DFT results

Within rVV10, the neutral point defect W_Mo in orthorhombic tungsten titanium molybdenum sulfide (WTiMo2S8) (Imm2) (24-atom cell, from the pure elements) is found to have an energy of formation of 0.2 eV.
Within r²SCAN+D3(BJ), a neutral Ga vacancy (site 4 of 4) in Ga4Al3N7 (Cm) (28-atom cell, from the pure elements) is found to have an energy of formation of 7.7 eV.
Within r2SCAN, a neutral Cd vacancy (site 2 of 2) in Mg2Cd2Zn3O7 (R3m) (42-atom cell, from the pure elements) (remark: doubtful) is found to have an energy of formation of 5.0 eV.
The neutral point defect V_Ir in tetragonal Sr-Mg-Ir compound SrMg8Ir4 (I4/mmm) (52-atom cell, from the pure elements) was studied in optB88-vdW (remark: doubtful: it includes the strain energy of another functional's geometry), where its energy of formation equals 1.9 eV.
A neutral Ga interstitial in Ba2Pd6GaAs (R-3m) (30-atom cell, from the pure elements) was studied in PET-OMAD-S (machine-learned potential), where its energy of formation equals -0.1 eV.
Within HSE06, the neutral point defect O_i in trigonal TlGeSbBr6 (P312) (27-atom cell, from the pure elements) (remark: doubtful: it includes the strain energy of another functional's geometry) is found to have an energy of formation of 3.1 eV.
Within HSE06, a neutral O vacancy (site 1 of 3) in SrZrGeO5 (C2/c) (32-atom cell, from the pure elements) (remark: doubtful: it includes the strain energy of another functional's geometry) is found to have an energy of formation of 7.0 eV.
Within BEEF-vdW, the neutral point defect V_S (site 6 of 6) in trigonal hafnium zirconium platinum sulfide (HfZrPtS6) (P3m1) (36-atom cell, from the pure elements) (remark: doubtful: it includes the strain energy of another functional's geometry) is found to have an energy of formation of 3.5 eV.
Within SevenNet-l3i5 (machine-learned potential), a neutral Ta interstitial in Cu3TaS3Te (R3m) (32-atom cell, from the pure elements) is found to have an energy of formation of 1.4 eV.
Within r²SCAN+SOC, the neutral point defect Ge_Zn (site 1 of 2) in tetragonal Zn3GeSb4 (I-42m) (32-atom cell, from the pure elements) (remark: doubtful: it includes the strain energy of another functional's geometry) is found to have an energy of formation of -0.4 eV.
A neutral Fe vacancy (site 1 of 5) in Fe14AlSi (P4/mmm) (32-atom cell, from the pure elements) was studied in PBEsol, where its energy of formation equals 2.4 eV.
The neutral point defect V_Ca in rhombohedral calcium bismuth tantalum oxide (Ca2BiTaO6) (R-3) (30-atom cell, from the pure elements) was studied in optB88-vdW (remark: doubtful: it includes the strain energy of another functional's geometry), where its energy of formation equals 7.7 eV.
The neutral point defect S_Sn (site 1 of 3) in trigonal titanium tin niobium sulfide (TiSn3NbS10) (P3m1) (45-atom cell, from the pure elements) was studied in HSE06+D3(BJ) (remark: doubtful: it includes the strain energy of another functional's geometry), where its energy of formation equals 3.4 eV.
Within HSE06, a neutral N interstitial in Y2AgGe2 (P4/mbm) (30-atom cell, from the pure elements) (remark: doubtful: it includes the strain energy of another functional's geometry) is found to have an energy of formation of -0.9 eV.
Within BLYP, the neutral point defect H_i in tetragonal vanadium gallium boride (V5GaB2) (I4/mcm) (32-atom cell, from the pure elements) (remark: doubtful: it includes the strain energy of another functional's geometry) is found to have an energy of formation of -0.9 eV.
The neutral point defect V_As (site 1 of 2) in monoclinic Y6As3TeS2 (C2/m) (36-atom cell, from the pure elements) was studied in LDA (remark: doubtful: it includes the strain energy of another functional's geometry), where its energy of formation equals 4.2 eV.
The neutral point defect Y_Ir in cubic Mg-Y-Ir compound MgYIr4 (F-43m) (24-atom cell, from the pure elements) was studied in r2SCAN, where its energy of formation equals 1.1 eV.
Within r²SCAN+rVV10, the neutral point defect O_i in tetragonal TiSiO4 (P-42_1m) (48-atom cell, from the pure elements) is found to have an energy of formation of 2.2 eV.
The neutral point defect V_Ga in rhombohedral Ga-Al-Bi compound GaAlBi2 (R3m) (28-atom cell, from the pure elements) was studied in r²SCAN+SOC (remark: doubtful: it includes the strain energy of another functional's geometry), where its energy of formation equals 0.9 eV.
Within PBEsol, the neutral point defect V_Sb in hexagonal La5Sb3Br (P6_3/mcm) (36-atom cell, from the pure elements) is found to have an energy of formation of 4.1 eV.
Within MACE-MPA-0 (machine-learned potential), the neutral point defect Al_i in trigonal Ag-Al compound AgAl5 (P3m1) (48-atom cell, Al-rich) (remark: doubtful: the cell, or its vacuum, may be too small for this result) is found to have an energy of formation of 2.3 eV.
The neutral point defect V_Li (next to 4 Li and 4 Mg) in cubic lithium magnesium silicide (Li2MgSi) (F-43m) (64-atom cell, from the pure elements) was studied in LAK (remark: doubtful: it includes the strain energy of another functional's geometry), where its energy of formation equals 0.1 eV.
Within PBEsol, the neutral point defect V_O (site 5 of 8) in monoclinic Sc2GeO5 (C2/c) (48-atom cell, from the pure elements) is found to have an energy of formation of 4.2 eV.
Within PBEsol, the neutral point defect He_i in monoclinic lanthanum yttrium arsenide (LaY5As6) (C2/m) (36-atom cell, from the pure elements) is found to have an energy of formation of 1.7 eV.